At the DFT (r2SCAN) level, cubic LiLuPdSi (#216) shows a hole mass (harmonic mean over directions) of 0.224 m_e.
At the hybrid DFT (HSE06) level, orthorhombic ZnSnAsP (#24) (1/1 superlattice) shows a hole mass (harmonic mean over directions) of 0.152 m_e.
According to DFT (r2SCAN), MgZnS2 (P3m1) (2 + 2 superlattice) has a hole mass (harmonic mean over directions) of 0.601 m_e, a shear modulus (Hill average) of 26.03 GPa, a Young's modulus (Hill average) of 69.23 GPa, a Poisson's ratio (Hill average) of 0.330, a longitudinal speed of sound in a polycrystal of 5.820 km/s and a transverse speed of sound in a polycrystal of 2.934 km/s.
At the mBEEF level, T-YTaO4 (I41/a) shows a hole mass (harmonic mean over directions) of 2.183 m_e and a median energy of the optical transitions of 9.252 eV.
At the HISS+SOC level, trigonal NiPtO₄ (#164) (2/2 superlattice) shows a hole mass (harmonic mean over directions) of 2.155 m_e.
According to hybrid DFT (HSE06), tetragonal InP (#136) has a hole mass (harmonic mean over directions) of 0.254 m_e. In experiments on InP (F-43m), the hole mass is 0.64 m_e (weighted average).
At the DFT (r2SCAN) level, tetragonal Ba₄SbBiO (#107) shows a hole mass (harmonic mean over directions) of 0.278 m_e.
According to mBJ, orthorhombic ZnGa₂Se₂S₂ (#35) (1/1 superlattice) (remark: doubtful) has a hole mass (harmonic mean over directions) of 0.875 m_e.